monoclinic HfO₂ (P2₁/c, monoclinic), Lu incorporated on the Hf sublattice complexed with Si incorporated on the Hf sublattice (Lu_Hf–Si_Hf), charge 0, spin 1/2, about C1 symmetry, nucleus: Hf with 7 O at 2.05 to 2.23 Å, 2.16 Å from the atom with the most spin by PBEsol on HSE06 geometries (remark: a lower, rearranged state exists) -> net spin on the atom (in its Voronoi cell) -0.003 electrons
C (Fd-3m), Ge on C's site next to S on C's site, charge -1, spin 1/2, about Cs symmetry, nucleus: C with 4 C at 1.53 to 1.59 Å, 4.56 Å from the atom with the most spin by r2SCAN on HSE06 geometries -> net spin on the atom (in its Voronoi cell) 0.018 electrons